Computed values

r²SCAN+rVV10 predicts that AlIn3Cs4Te8 (Cc) has a D_calc of 4.76 g/cm³, an energy relative to the most stable decomposition products of 0 meV/atom and a cohesive energy of 3.12 eV per atom.